At the HSE06 hybrid DFT level, the (11-20) surface of rhombohedral BaSiF6 (R-3m, rhombohedral) (10.8 Å film) shows a mean distance to the nearest neighbour of 1.828 Å, a distance between the film's outermost nuclei of 9.631 Å and a shortest distance between two atoms of 1.663 Å.
According to HISS, the (11-20) surface of PdAu3In3Sn3 (P3m1) (4.4 Å film) (remark: doubtful) has a work function of 4.27 eV.